Computed values

When GaN (hexagonal) is measured, the bulk modulus is 210 GPa (derived from measured elastic constants, Brillouin scattering). vdW-DF-cx predicts that zinc-blende gallium(III) nitride [F-43m] has a bulk modulus K of 186 GPa.